First-principles data

Formula  Space group  Functional  Formation energy [eV/atom]
Pd4AuCuSn2  Amm2  r2SCAN+rVV10  -0.37
Rb2KTlI4  P2/m, No. 10  MACE-MPA-0 (machine-learned potential)  -1.42
rubidium hexafluorotitanate  Fm-3m, No. 225  PET-MAD-S 1.6 (machine-learned potential)  -3.55
GaAl4Sb3As2  R3m, No. 160  HSE06  -0.35